First-principles data

## gaseous Fe(CO)3(py), name: tricarbonyl(pyridine)iron
PBE0-D3(BJ)//ωB97X-D3(BJ) results
remark: not checked against measurements; a ground state's spin is unsure
adiabatic ionization energy: 6.22 eV